formula  case  method  d<sub>TS</sub>(S–H) of the bond cleaved in the reaction [Å]  lower limit of the transition-state imaginary frequency [cm^-1]  zero-point vibrational energy (ZPVE) correction to the transition-state energy vs separated reactants [eV]
pristine Ru(0001)  reaction BuSH → SBu* + H* (by S-H scission; BuSH = butanethiol), 1.01 nm² cell  r2SCAN+rVV10  1.40  40  -0.03